Relaxed structures from a DFT study of these cases:
- the reaction Zr(tfac)* + F* + Htfac(g) → Zr(tfac)2* + HF(g) (tfac = trifluoroacetylacetonate) at a top Zr atom (originally bonded to 6 F; already out on the surface, 6.4 Å from its lattice site) on fluorinated monoclinic ZrO2(-111), with 18.0 F per nm²
- the reaction Zr(tfac)2* + 2 F* → Zr vacancy + ZrF2(tfac)2(g) (tfac = trifluoroacetylacetonate) at a top Zr atom (originally bonded to 6 F; already out on the surface, 6.4 Å from its lattice site) on fluorinated monoclinic ZrO2(-111), with 18.0 F per nm²
- the reaction Zr* + 4 F* → Zr vacancy + ZrF4(g) at a top Zr atom (originally bonded to 6 F; already out on the surface, 6.4 Å from its lattice site) on fluorinated monoclinic ZrO2(-111), with 18.0 F per nm²
- the reaction Zr* + 4 F* + 2 Htfac(g) → Zr vacancy + ZrF2(tfac)2(g) + 2 HF(g) (tfac = trifluoroacetylacetonate) at a top Zr atom (originally bonded to 6 F; already out on the surface, 6.4 Å from its lattice site) on fluorinated monoclinic ZrO2(-111), with 18.0 F per nm²
- a top Zr atom (originally bonded to 6 F; already out on the surface, 6.4 Å from its lattice site) carrying 1 tfac (the surface has 1 F fewer; tfac = trifluoroacetylacetonate) on fluorinated monoclinic ZrO2(-111), with 18.0 F per nm²
- a top Zr atom (originally bonded to 6 F; already out on the surface, 6.4 Å from its lattice site) carrying 2 tfac (the surface has 2 F fewer; tfac = trifluoroacetylacetonate) on fluorinated monoclinic ZrO2(-111), with 18.0 F per nm²

They can include metastable forms and reference structures, such as a clean host or a free molecule. Learned potentials proposed many of the starting structures, and made any amorphous part.

A slab (C10F52H8O52Zr36), relaxed in r2SCAN+rVV10 with the first 48 atoms held:
158
Lattice="11.9703 0 0 -4.9808 11.1149 0 0 0 30" pbc="T T F"
F 9.416 1.998 6.005
F 3.769 5.708 6.004
F -1.879 9.416 6
F 6.556 1.361 6.582
F 0.907 5.067 6.582
F 7.224 8.771 6.582
F 2.499 2.951 6.812
F 8.819 6.657 6.812
F 3.168 10.36 6.813
F -0.054 2.424 6.918
F 6.268 6.127 6.92
F 0.618 9.832 6.919
F 1.662 0.015 7.116
F 7.983 3.722 7.116
F 2.332 7.427 7.116
F 10.669 0.321 7.457
F 5.018 4.027 7.457
F -0.633 7.733 7.457
Zr 9.733 2.516 7.792
Zr 4.082 6.221 7.793
Zr -1.568 9.925 7.79
O 4.276 0.652 7.855
O -1.375 4.358 7.854
O 4.945 8.062 7.856
Zr 6.382 0.217 8.083
Zr 0.73 3.923 8.081
Zr 7.05 7.628 8.082
Zr 3.832 2.529 8.253
Zr -1.818 6.235 8.253
Zr 4.502 9.94 8.254
F 8.421 0.907 8.529
F 2.77 4.612 8.528
F -2.88 8.319 8.529
Zr 0.496 0.382 8.725
Zr 6.815 4.087 8.724
Zr 1.165 7.793 8.724
F 1.828 2.098 8.913
F 8.149 5.802 8.914
F 2.499 9.507 8.915
O 5.924 2.207 8.965
O 0.273 5.912 8.964
O 6.593 9.617 8.966
O -0.662 2.122 9.224
O 5.658 5.827 9.225
O 0.008 9.533 9.225
O 8.57 3.279 9.473
O 2.92 6.984 9.473
O -2.73 10.69 9.473
O 3.828 2.966 10.213
O -1.798 6.614 10.202
O 4.526 10.397 10.186
O 6.62 0.243 10.504
O 0.988 3.919 10.545
O 7.35 7.664 10.507
O 0.238 0.279 10.812
O 6.541 4.012 10.838
O 0.897 7.703 10.847
Zr -0.064 5.695 11.136
Zr 6.227 9.433 11.133
Zr 5.499 2.054 11.167
O 4.925 7.881 11.228
Zr -0.323 2.297 11.339
Zr 6.035 6.083 11.312
O 4.226 0.468 11.354
Zr 0.39 9.783 11.365
O 9.652 1.742 11.516
Zr 8.584 3.559 11.547
O -1.366 4.11 11.509
O 4.083 5.454 11.54
Zr 2.965 7.252 11.528
Zr -2.698 10.952 11.545
O -1.574 9.156 11.58
Zr 8.392 0.165 11.694
Zr -2.86 7.576 11.725
Zr 2.805 3.881 11.818
O 8.113 5.633 12.017
O 2.46 9.352 12.029
O 1.759 1.935 12.085
O 7.261 1.978 12.335
O 1.708 5.667 12.368
O -3.983 9.393 12.392
O -1.148 6.626 12.636
O 5.158 10.328 12.658
O 4.491 2.981 12.754
O -0.423 1.527 13.361
O 6.074 6.414 13.368
O 0.531 10.182 13.428
O 3.404 7.571 13.561
O 2.584 0.004 13.724
O 8.615 3.744 13.698
O 8.157 0.141 13.907
O -3.186 7.369 13.861
F 0.877 7.579 13.944
O 2.302 3.644 13.969
Zr 7.773 5.562 14.132
Zr 1.418 1.733 14.152
Zr 2.283 9.244 14.153
F 0.001 5.013 14.274
Zr 10.31 0.068 14.481
F 6.353 3.877 14.548
F 5.546 1.451 14.597
Zr 7.733 2.099 14.557
Zr -1.134 6.861 14.606
F 6.405 8.818 14.591
Zr -3.41 9.279 14.728
Zr 1.918 5.734 14.784
Zr 4.301 3.417 14.855
O 3.999 5.394 14.863
O -1.351 8.833 14.872
Zr 4.917 7.249 15.047
F -4.562 11.026 15
F 4.139 9.399 15.211
Zr -0.622 10.793 15.17
O 9.621 1.777 15.314
F 3.171 1.739 15.461
F -2.504 5.598 15.492
F 6.684 6.144 15.75
F 2.657 7.435 15.8
F 1.19 9.744 15.792
F 0.328 2.297 15.856
F 0.255 6.597 16.063
F -2.472 10.538 16.176
F 1.966 4.608 16.347
F -3.699 8.292 16.347
F 7.211 2.127 16.4
F 5.584 11.006 16.55
F 4.812 3.425 16.698
F 4.795 0.3 16.923
F 4.997 7.527 16.923
Zr 10.669 1.921 17.259
O 9.25 3.431 17.608
H 6.654 4.762 17.823
H 8.162 5.695 17.819
O 0.241 0.823 18.23
O -0.223 3.421 18.262
C 8.322 3.66 18.448
C 7.592 4.946 18.361
F 0.78 5.846 18.607
H 3.288 0.104 18.724
O 9.479 1.05 18.715
C 1.407 1.097 18.655
C 0.99 3.476 18.671
H -3.117 10.136 18.727
C 1.862 2.424 18.8
H 2.87 2.606 19.141
F 2.728 5.043 19.113
C -2.712 11.078 19.087
C 1.411 4.848 19.21
C 8.508 1.46 19.444
C 7.936 2.703 19.412
H 7.32 5.308 19.352
F 2.566 10.448 19.712
H 7.122 2.934 20.081
H -2.676 11.064 20.18
C 7.995 0.385 20.401
F 1.087 4.896 20.525
F 6.998 0.833 21.178
F 4.005 11.085 21.203

A slab (C10F52H8O52Zr36), relaxed in r2SCAN+rVV10 with the first 48 atoms held:
158
Lattice="11.9703 0 0 -4.9808 11.1149 0 0 0 30" pbc="T T F"
F 9.416 1.998 6.005
F 3.769 5.708 6.004
F -1.879 9.416 6
F 6.556 1.361 6.582
F 0.907 5.067 6.582
F 7.224 8.771 6.582
F 2.499 2.951 6.812
F 8.819 6.657 6.812
F 3.168 10.36 6.813
F -0.054 2.424 6.918
F 6.268 6.127 6.92
F 0.618 9.832 6.919
F 1.662 0.015 7.116
F 7.983 3.722 7.116
F 2.332 7.427 7.116
F 10.669 0.321 7.457
F 5.018 4.027 7.457
F -0.633 7.733 7.457
Zr 9.733 2.516 7.792
Zr 4.082 6.221 7.793
Zr -1.568 9.925 7.79
O 4.276 0.652 7.855
O -1.375 4.358 7.854
O 4.945 8.062 7.856
Zr 6.382 0.217 8.083
Zr 0.73 3.923 8.081
Zr 7.05 7.628 8.082
Zr 3.832 2.529 8.253
Zr -1.818 6.235 8.253
Zr 4.502 9.94 8.254
F 8.421 0.907 8.529
F 2.77 4.612 8.528
F -2.88 8.319 8.529
Zr 0.496 0.382 8.725
Zr 6.815 4.087 8.724
Zr 1.165 7.793 8.724
F 1.828 2.098 8.913
F 8.149 5.802 8.914
F 2.499 9.507 8.915
O 5.924 2.207 8.965
O 0.273 5.912 8.964
O 6.593 9.617 8.966
O -0.662 2.122 9.224
O 5.658 5.827 9.225
O 0.008 9.533 9.225
O 8.57 3.279 9.473
O 2.92 6.984 9.473
O -2.73 10.69 9.473
O 3.825 2.962 10.212
O -1.796 6.616 10.203
O 4.527 10.394 10.188
O 6.621 0.24 10.503
O 0.988 3.921 10.548
O 7.349 7.664 10.508
O 0.236 0.278 10.815
O 6.54 4.013 10.837
O 0.899 7.703 10.848
Zr -0.066 5.697 11.137
Zr 6.23 9.435 11.137
Zr 5.495 2.053 11.164
O 4.925 7.884 11.238
Zr -0.322 2.299 11.34
Zr 6.036 6.083 11.312
O 4.228 0.466 11.355
Zr 0.392 9.782 11.368
O 9.65 1.742 11.517
Zr 8.583 3.561 11.544
O -1.368 4.112 11.505
O 4.079 5.455 11.534
Zr 2.967 7.254 11.526
Zr -2.697 10.95 11.55
O -1.57 9.155 11.582
Zr 8.393 0.162 11.689
Zr -2.858 7.575 11.727
Zr 2.806 3.878 11.816
O 8.115 5.635 12.012
O 2.466 9.351 12.033
O 1.753 1.929 12.086
O 7.255 1.974 12.328
O 1.709 5.671 12.376
O -3.978 9.388 12.392
O -1.142 6.627 12.64
O 4.491 2.988 12.749
O 5.168 10.337 12.666
O -0.436 1.563 13.37
O 6.072 6.404 13.365
O 0.534 10.174 13.432
O 3.387 7.559 13.571
O 2.596 0.013 13.725
O 8.597 3.744 13.689
O 8.153 0.143 13.905
O -3.178 7.359 13.862
O 2.297 3.638 13.954
F 0.872 7.58 13.962
Zr 7.77 5.56 14.13
Zr 1.416 1.73 14.16
Zr 2.285 9.249 14.16
F 0.007 5.012 14.275
Zr 10.304 0.115 14.477
Zr 7.694 2.098 14.534
F 5.509 1.45 14.574
F 6.34 3.872 14.551
Zr -1.133 6.852 14.613
F 6.423 8.763 14.603
Zr 1.933 5.747 14.745
Zr -3.41 9.259 14.746
O 4.006 5.394 14.837
Zr 4.285 3.416 14.861
O -1.349 8.824 14.885
F -4.573 10.992 14.927
Zr 4.921 7.249 15.048
F 4.158 9.404 15.207
Zr -0.632 10.789 15.179
O 9.582 1.816 15.304
F 3.148 1.755 15.482
F -2.501 5.581 15.488
F 6.681 6.13 15.752
F 2.655 7.43 15.809
F 1.194 9.746 15.798
F 0.304 2.22 15.882
F 0.256 6.572 16.083
F -2.493 10.542 16.172
F 2.008 4.592 16.302
F 7.165 2.07 16.372
F -3.677 8.251 16.351
F 5.633 11.068 16.528
F 4.809 3.455 16.702
F 4.789 0.311 16.914
F 4.978 7.481 16.934
Zr 10.558 1.994 17.248
O 9.138 3.499 17.625
H 6.539 4.93 17.912
H 8.105 5.765 17.921
O -0.315 3.571 18.111
H 0.831 5.805 18.327
C 8.157 3.685 18.419
C 7.502 5.016 18.427
O -0.007 0.978 18.46
O 9.21 1.03 18.498
C 0.865 3.696 18.591
C 1.16 1.313 18.846
F -3.24 10.128 18.845
C 1.685 2.588 18.864
F 2.101 10.431 18.886
C 1.294 5.066 18.976
H 2.378 5.163 18.951
C 8.159 1.381 19.139
C 7.647 2.648 19.226
H 2.691 2.745 19.221
C 1.956 0.162 19.475
F 3.268 0.409 19.488
H 7.285 5.325 19.45
C 7.456 0.202 19.811
H 6.764 2.831 19.818
H 0.957 5.247 20.002
F 6.37 0.583 20.496
F 3.307 10.703 20.666
F 1.552 0.015 20.755

A slab (C10F52H8O52Zr36), relaxed in r2SCAN+rVV10 with the first 48 atoms held:
158
Lattice="11.9703 0 0 -4.9808 11.1149 0 0 0 30" pbc="T T F"
F 9.416 1.998 6.005
F 3.769 5.708 6.004
F -1.879 9.416 6
F 6.556 1.361 6.582
F 0.907 5.067 6.582
F 7.224 8.771 6.582
F 2.499 2.951 6.812
F 8.819 6.657 6.812
F 3.168 10.36 6.813
F -0.054 2.424 6.918
F 6.268 6.127 6.92
F 0.618 9.832 6.919
F 1.662 0.015 7.116
F 7.983 3.722 7.116
F 2.332 7.427 7.116
F 10.669 0.321 7.457
F 5.018 4.027 7.457
F -0.633 7.733 7.457
Zr 9.733 2.516 7.792
Zr 4.082 6.221 7.793
Zr -1.568 9.925 7.79
O 4.276 0.652 7.855
O -1.375 4.358 7.854
O 4.945 8.062 7.856
Zr 6.382 0.217 8.083
Zr 0.73 3.923 8.081
Zr 7.05 7.628 8.082
Zr 3.832 2.529 8.253
Zr -1.818 6.235 8.253
Zr 4.502 9.94 8.254
F 8.421 0.907 8.529
F 2.77 4.612 8.528
F -2.88 8.319 8.529
Zr 0.496 0.382 8.725
Zr 6.815 4.087 8.724
Zr 1.165 7.793 8.724
F 1.828 2.098 8.913
F 8.149 5.802 8.914
F 2.499 9.507 8.915
O 5.924 2.207 8.965
O 0.273 5.912 8.964
O 6.593 9.617 8.966
O -0.662 2.122 9.224
O 5.658 5.827 9.225
O 0.008 9.533 9.225
O 8.57 3.279 9.473
O 2.92 6.984 9.473
O -2.73 10.69 9.473
O 3.846 2.976 10.206
O -1.794 6.634 10.202
O 4.521 10.376 10.197
O 6.639 0.248 10.503
O 7.339 7.655 10.506
O 1.009 3.948 10.561
O 0.231 0.275 10.834
O 6.547 4.004 10.842
O 0.898 7.696 10.848
Zr -0.07 5.711 11.146
Zr 6.231 9.437 11.136
Zr 5.516 2.044 11.155
O 4.239 0.459 11.323
Zr -0.284 2.339 11.349
Zr 6.036 6.078 11.322
O 4.925 7.887 11.271
Zr 0.382 9.783 11.343
O -1.39 4.15 11.422
O 9.659 1.74 11.506
Zr 8.604 3.547 11.54
O 4.081 5.459 11.545
Zr 2.968 7.255 11.541
Zr -2.691 10.947 11.539
O -1.58 9.14 11.568
Zr 8.414 0.166 11.705
Zr -2.864 7.564 11.73
Zr 2.813 3.871 11.806
O 1.831 1.896 12.017
O 8.102 5.617 12.038
O 2.428 9.353 12.031
O 7.271 1.954 12.36
O 1.712 5.679 12.404
O -3.996 9.349 12.396
O 4.502 2.954 12.74
O -1.161 6.633 12.665
O 5.185 10.384 12.694
O -0.363 2.083 13.339
O 6.056 6.389 13.391
O 0.44 10.119 13.427
O 3.398 7.638 13.602
O 8.655 3.713 13.729
O -2.393 11.094 13.688
O 8.088 0.056 13.927
O 2.305 3.619 13.933
O -3.22 7.351 13.878
F 0.836 7.533 14.025
Zr 1.379 1.756 14.107
Zr 7.756 5.529 14.147
Zr 2.163 9.232 14.148
F -0.065 4.99 14.278
Zr 7.773 2.067 14.545
F 6.356 3.826 14.477
F -4.752 11.011 14.457
F 5.559 1.391 14.627
Zr -1.184 6.859 14.642
F 6.207 8.806 14.628
Zr -3.509 9.281 14.683
Zr 5.124 10.855 14.656
Zr 4.317 3.355 14.82
O 3.958 5.322 14.804
Zr 1.855 5.636 14.776
O -1.448 8.83 14.962
Zr 4.842 7.129 15.089
Zr -0.736 10.783 15.168
O 9.624 1.554 15.382
F 3.184 1.724 15.429
F 9.422 5.594 15.533
F 3.922 9.365 15.466
F 6.632 6.037 15.773
F 1.114 9.747 15.806
F 2.641 7.226 15.866
F 0.413 2.034 15.957
F 0.18 6.511 16.119
F -2.744 10.637 16.073
F 1.918 4.461 16.305
F 8.088 8.316 16.292
F 7.207 2.204 16.364
F 5.929 10.855 16.564
F 4.823 3.447 16.671
F 4.586 0.19 16.965
F 4.976 7.459 16.957
Zr 10.734 1.782 17.301
O 9.289 3.249 17.705
H 6.626 4.543 17.854
H 8.145 5.46 17.952
O -0.195 3.398 18.167
C 7.55 4.684 18.426
H 0.849 5.665 18.392
O 9.364 0.746 18.478
C 8.27 3.388 18.457
O 0.162 0.823 18.557
C 0.98 3.556 18.642
F -2.866 10.067 18.808
C 1.326 1.186 18.931
C 1.825 2.47 18.929
H 2.458 5.078 18.9
F 2.328 10.083 18.892
C 1.383 4.943 19.004
C 8.316 1.073 19.142
C 7.78 2.328 19.249
H 2.827 2.654 19.284
H 7.256 4.986 19.432
C 2.146 0.051 19.556
F 3.421 0.398 19.755
H 6.887 2.48 19.835
C 2.666 10.989 19.813
H 1.12 5.111 20.053
F 6.544 0.221 20.488
F 3.514 10.411 20.677
F -3.369 10.864 20.758

A slab (C10F52H8O52Zr36), relaxed in r2SCAN+rVV10 with the first 48 atoms held:
158
Lattice="11.9703 0 0 -4.9808 11.1149 0 0 0 30" pbc="T T F"
F 9.416 1.998 6.005
F 3.769 5.708 6.004
F -1.879 9.416 6
F 6.556 1.361 6.582
F 0.907 5.067 6.582
F 7.224 8.771 6.582
F 2.499 2.951 6.812
F 8.819 6.657 6.812
F 3.168 10.36 6.813
F -0.054 2.424 6.918
F 6.268 6.127 6.92
F 0.618 9.832 6.919
F 1.662 0.015 7.116
F 7.983 3.722 7.116
F 2.332 7.427 7.116
F 10.669 0.321 7.457
F 5.018 4.027 7.457
F -0.633 7.733 7.457
Zr 9.733 2.516 7.792
Zr 4.082 6.221 7.793
Zr -1.568 9.925 7.79
O 4.276 0.652 7.855
O -1.375 4.358 7.854
O 4.945 8.062 7.856
Zr 6.382 0.217 8.083
Zr 0.73 3.923 8.081
Zr 7.05 7.628 8.082
Zr 3.832 2.529 8.253
Zr -1.818 6.235 8.253
Zr 4.502 9.94 8.254
F 8.421 0.907 8.529
F 2.77 4.612 8.528
F -2.88 8.319 8.529
Zr 0.496 0.382 8.725
Zr 6.815 4.087 8.724
Zr 1.165 7.793 8.724
F 1.828 2.098 8.913
F 8.149 5.802 8.914
F 2.499 9.507 8.915
O 5.924 2.207 8.965
O 0.273 5.912 8.964
O 6.593 9.617 8.966
O -0.662 2.122 9.224
O 5.658 5.827 9.225
O 0.008 9.533 9.225
O 8.57 3.279 9.473
O 2.92 6.984 9.473
O -2.73 10.69 9.473
O 3.836 2.984 10.204
O -1.802 6.624 10.207
O 4.529 10.382 10.191
O 6.63 0.254 10.505
O 1.001 3.928 10.546
O 7.354 7.653 10.521
O 0.234 0.271 10.824
O 6.533 4.014 10.836
O 0.902 7.711 10.843
Zr -0.064 5.71 11.133
Zr 6.238 9.424 11.139
Zr 5.498 2.043 11.152
O 4.925 7.876 11.235
O 4.22 0.449 11.27
Zr -0.334 2.305 11.346
Zr 6.05 6.08 11.364
Zr 0.382 9.784 11.354
O 9.651 1.748 11.493
Zr 8.586 3.593 11.514
O -1.361 4.128 11.453
Zr 2.974 7.262 11.532
Zr -2.693 10.938 11.547
O 4.098 5.441 11.608
O -1.567 9.144 11.604
Zr 8.403 0.179 11.681
Zr 2.783 3.874 11.791
Zr -2.872 7.55 11.761
O 2.452 9.365 12.026
O 1.721 1.929 12.083
O 8.108 5.621 12.06
O 7.27 2.005 12.335
O 1.711 5.691 12.371
O -3.968 9.365 12.406
O -1.131 6.633 12.648
O 4.391 2.819 12.73
O 5.184 10.345 12.669
O -0.482 1.679 13.409
O 6.154 6.524 13.397
O 0.537 10.27 13.426
O 8.761 3.727 13.614
O 3.402 7.616 13.574
O 2.655 0.048 13.688
O 8.18 0.194 13.872
O 2.301 3.668 13.943
F 6.239 3.963 13.938
O -3.167 7.328 13.915
F 0.884 7.633 13.961
Zr 1.43 1.755 14.142
Zr 2.3 9.31 14.14
F 0.023 5.04 14.286
Zr 7.781 5.488 14.261
Zr 10.304 0.121 14.474
Zr 7.766 2.239 14.471
Zr -1.116 6.873 14.617
F 6.395 8.839 14.643
Zr 1.945 5.772 14.749
F -4.544 10.992 14.689
F 5.747 1.554 14.789
Zr 4.335 3.465 14.753
O 4.017 5.426 14.813
Zr -3.419 9.244 14.753
O -1.342 8.86 14.906
Zr 4.935 7.288 15.046
Zr -0.648 10.818 15.136
F 4.122 9.479 15.243
F 3.237 1.777 15.407
O 9.465 1.708 15.501
F -2.434 5.583 15.518
F 7.626 3.728 15.844
F 6.592 6.098 15.782
F 2.681 7.434 15.825
F 1.215 9.805 15.786
F 0.326 2.125 15.915
F 0.285 6.607 16.085
F -2.559 10.608 16.122
F 2.024 4.605 16.298
F -3.701 8.265 16.364
F 5.011 3.406 16.542
F 5.881 10.997 16.458
F 4.737 0.285 16.923
F 5.012 7.63 16.918
Zr 10.639 1.836 17.343
O 9.21 3.184 18.065
O -0.234 3.475 18.111
H 2.682 9.715 18.125
F 7.761 5.417 18.155
O 9.25 0.603 18.32
H 0.842 5.73 18.344
C 7.986 3.066 18.398
C 7.984 0.66 18.495
C 7.283 1.88 18.486
O 0.058 0.892 18.593
C 0.927 3.623 18.608
H 6.222 1.893 18.684
H 1.235 10.585 18.724
F -3.032 10.103 18.843
C 2.316 10.492 18.798
C 1.239 1.246 18.943
C 1.753 2.52 18.923
F 6.035 4.344 18.91
C 7.366 4.382 18.881
H 2.429 5.116 18.895
C 1.349 5.002 18.971
H 2.757 2.695 19.276
C 2.056 0.103 19.555
F 3.355 0.416 19.666
H 2.595 10.185 19.811
H 1.06 5.174 20.013
F 7.798 4.578 20.149
F -3.391 10.967 20.794

A slab (C10F52H8O52Zr36), relaxed in r2SCAN+rVV10 with the first 48 atoms held:
158
Lattice="11.9703 0 0 -4.9808 11.1149 0 0 0 30" pbc="T T F"
F 9.416 1.998 6.005
F 3.769 5.708 6.004
F -1.879 9.416 6
F 6.556 1.361 6.582
F 0.907 5.067 6.582
F 7.224 8.771 6.582
F 2.499 2.951 6.812
F 8.819 6.657 6.812
F 3.168 10.36 6.813
F -0.054 2.424 6.918
F 6.268 6.127 6.92
F 0.618 9.832 6.919
F 1.662 0.015 7.116
F 7.983 3.722 7.116
F 2.332 7.427 7.116
F 10.669 0.321 7.457
F 5.018 4.027 7.457
F -0.633 7.733 7.457
Zr 9.733 2.516 7.792
Zr 4.082 6.221 7.793
Zr -1.568 9.925 7.79
O 4.276 0.652 7.855
O -1.375 4.358 7.854
O 4.945 8.062 7.856
Zr 6.382 0.217 8.083
Zr 0.73 3.923 8.081
Zr 7.05 7.628 8.082
Zr 3.832 2.529 8.253
Zr -1.818 6.235 8.253
Zr 4.502 9.94 8.254
F 8.421 0.907 8.529
F 2.77 4.612 8.528
F -2.88 8.319 8.529
Zr 0.496 0.382 8.725
Zr 6.815 4.087 8.724
Zr 1.165 7.793 8.724
F 1.828 2.098 8.913
F 8.149 5.802 8.914
F 2.499 9.507 8.915
O 5.924 2.207 8.965
O 0.273 5.912 8.964
O 6.593 9.617 8.966
O -0.662 2.122 9.224
O 5.658 5.827 9.225
O 0.008 9.533 9.225
O 8.57 3.279 9.473
O 2.92 6.984 9.473
O -2.73 10.69 9.473
O 3.85 2.97 10.186
O -1.817 6.654 10.214
O 4.535 10.385 10.202
O 6.677 0.233 10.535
O 0.992 3.951 10.518
O 7.35 7.633 10.597
O 0.227 0.299 10.831
O 6.551 4.006 10.825
O 0.898 7.712 10.834
Zr 5.558 2.016 11.131
Zr -0.138 5.751 11.155
Zr 6.242 9.438 11.171
O 4.244 0.464 11.255
Zr -0.267 2.359 11.283
O -1.405 4.144 11.342
O 4.916 7.871 11.266
Zr 0.387 9.782 11.336
Zr 6.046 6.07 11.379
Zr 8.608 3.545 11.498
Zr 2.98 7.269 11.494
O 9.755 1.744 11.617
O 4.071 5.448 11.614
O -1.568 9.154 11.587
Zr -2.689 10.983 11.561
Zr 8.474 0.149 11.773
Zr 2.783 3.837 11.75
Zr -2.839 7.576 11.839
O 1.724 1.93 12.077
O 8.101 5.556 12.125
O 2.469 9.301 12.054
O 7.356 1.985 12.332
O 1.667 5.694 12.346
O -3.958 9.418 12.396
O 4.467 2.903 12.631
O -1.159 6.564 12.73
O 5.191 10.3 12.707
F -0.25 2.682 13.393
O 6.055 6.486 13.429
O 0.488 10.19 13.378
O 2.7 0.114 13.665
F 8.886 3.672 13.705
O 3.273 7.43 13.674
O 8.117 0.013 13.908
O 2.445 3.759 13.906
O -3.255 7.433 13.94
F 0.775 7.6 14.087
Zr 2.152 9.263 14.146
O 6.491 3.879 14.213
Zr 7.714 5.512 14.221
Zr 1.434 1.78 14.306
O 0.205 0.151 14.432
Zr 2.104 5.771 14.437
O 5.632 1.451 14.573
Zr 7.542 2.017 14.596
Zr 4.574 3.363 14.621
F 6.26 8.84 14.667
Zr -3.515 9.494 14.677
Zr -1.245 7.025 14.817
O -1.472 9.017 14.794
Zr 5.238 10.856 14.758
F 0.181 5.309 14.87
F 9.679 1.674 14.999
O 4.059 5.319 15.086
Zr -0.642 10.942 15.079
Zr 4.905 7.165 15.173
F 3.285 1.869 15.384
F 9.414 5.523 15.45
F 3.92 9.199 15.362
F 6.684 6.198 15.847
F 1.018 9.7 15.782
F 0.844 2.581 15.94
F 2.389 7.054 15.976
F -2.588 10.843 16.071
F 7.464 0.742 16.317
F -3.792 8.558 16.326
F 7.648 3.091 16.352
F 5.138 3.153 16.631
F -0.536 7.153 16.592
F 5.64 10.646 16.619
F 4.88 0.551 16.907
F 4.864 7.448 17.053
Zr 6.424 1.874 17.87
F 11.057 2.017 18.096
H 1.604 8.525 18.125
H 2.035 2.393 18.64
O 8.379 1.835 18.672
F 7.103 6.433 18.685
O 6.52 0 18.815
O 6.627 3.767 18.818
C 9.162 0.854 18.889
C 2.482 10.259 18.934
C 3.834 10.636 18.959
C 10.61 1.296 19.126
O 4.697 1.997 19.069
C 2.077 8.834 19.063
H 4.6 9.886 19.081
C 5.738 4.576 19.23
F 11.441 0.268 19.317
C 3.928 2.976 19.344
H 2.926 8.185 19.263
C 4.396 4.3 19.415
C 2.5 2.644 19.602
C 6.304 5.945 19.626
H 3.728 5.088 19.723
H 1.316 8.737 19.839
F 5.336 6.841 19.874
H 1.95 3.469 20.049
H 2.431 1.75 20.222
F 10.664 2.074 20.225
F 7.023 5.803 20.755
